r2SCAN on r2SCAN+rVV10 geometries predicts that the reaction Si-CH3 + CH3OH → Si-OCH3 + CH4 of one molecule with one Si-CH3 bond in hydrogenated a-SiCN containing 39 atom % H (Si₃₆N₂₂C₂₈H₅₄ supercell) (at one 1.86 Å bond picked for a low product, with the attacked Si bonded to 1 H, 2 N and 1 C, and the leaving C to 3 H and 1 Si at angles of 105°, 107° and 120° to the bond) (remark: not checked against measurements; the glass is a bond-switching model) has an encounter complex energy relative to the infinitely separated molecule and glass of -0.03 eV.